We ran G0W0+BSE on CsKH$_2$S$_2$ (No. 6) (ε$_{biax}$ = -2% in the (100) plane) and found that its exciton binding energy (lowest direct state) is 0.781 eV, its photon energy of the first optically allowed exciton resonance is 5.020 eV and its refractive index at λ = 589 nm from the Bethe–Salpeter equation is 1.750.
When AlYO$_3$ (No. 148) is calculated with HSE06+BSE, the exciton binding energy (lowest direct state) is 0.835 eV, the photon energy of the first optically allowed exciton resonance is 5.657 eV and the refractive index at λ = 589 nm from the Bethe–Salpeter equation is 2.066. Experimentally, AlYO3 (orthorhombic, Pnma) has a refractive index of 1.938 (single crystal, at 589 nm, birefringent).